Computed values

Compound & Symmetry & Case & Functional & Calculated smallest direct gap [eV] \\
\hline
lanthanum triiodide & R-3 & 2D sheet, 1 layer & vdW-DF-cx & 2.984 \\
Ga4AlPAs4 & Imm2 & - & r2SCAN+D4 & 1.426 \\
Ruddlesden-Popper dibarium stannate & - & (001) surface plane, 19.8 Å film & DFT-LDA & 2.789 \\
Mg2PBr & R3m & - & DFT-LDA & 0.226 \\